{"formula": "TaC", "sg": "P63mc", "xc": "DFT-PBEsol", "calculated band gap [eV]": 0.00}